Calculations on a two-dimensional structure of PbAt<sub>2</sub> (space group P6<sub>3</sub>mc, hexagonal) (1 layer) with GGA-PBEsol yield an effective mass of electrons of 0.19 mₑ.